Computed values

When Cu3Ga in Pm-3m is calculated with r²SCAN, the volumetric mass density is 8.899 g/cc, the mean distance to the closest neighbouring atom is 2.580 Å, the lattice parameter a is 3.649 Å and the mean bond length between the Ga site and its 12 nearest neighbours is 2.580 Å.
When Cu₂SnSTeSe in #4 is calculated with r²SCAN, the volumetric mass density is 5.624 g/cc, the mean distance to the closest neighbouring atom is 2.392 Å, the lattice parameter a is 6.989 Å, the length of lattice vector b is 6.703 Å, the lattice constant c is 7.012 Å and the β angle of the conventional unit cell is 119.4 deg.
When Ga₂S₃ (gallium(III) sulfide) in #70 is calculated with r²SCAN, the volumetric mass density is 4.088 g/cc, the mean distance to the closest neighbouring atom is 2.372 Å, the lattice parameter a is 7.057 Å, the length of lattice vector b is 10.08 Å, the lattice constant c is 21.53 Å and the mean bond length between the Ga site and its 6 nearest neighbours is 2.486 Å. As measured, Ga2S3 (β) has a density of 3.63 g/cm³ (300 K).
We ran r²SCAN on anticotunnite magnesium germanide and found that its volumetric mass density is 3.385 g/cc, its mean distance to the closest neighbouring atom is 2.697 Å, its lattice parameter a is 7.041 Å, its length of lattice vector b is 4.206 Å, its lattice constant c is 8.034 Å and its minimum nearest-neighbour distance for Mg is 2.645 Å. In the lab, Mg2Ge (antifluorite, Fm-3m) shows a density of 3.08 g/cm³.